Computed values

Ba3CaS4 (Cmmm) | PET-OMat-S (machine-learned potential) | modulus of rigidity (Hill average) 25.92 GPa | E_VRH 65.04 GPa | ω_max(Γ) of the simulation cell 246.2 cm^-1 | polycrystalline Poisson's ratio ν (Hill average) 0.255 | longitudinal wave speed cL in a polycrystal 4.509 km s⁻¹ | transverse elastic wave velocity in the polycrystal 2.587 km s⁻¹
ScMo5 (C2/m) | MACE-MPA-0 (machine-learned potential) | modulus of rigidity (Hill average) 90.85 GPa | E_VRH 243.5 GPa | polycrystalline Poisson's ratio ν (Hill average) 0.340 | longitudinal wave speed cL in a polycrystal 6.502 km s⁻¹ | transverse elastic wave velocity in the polycrystal 3.201 km s⁻¹ | θD from elastic constants 421.4 K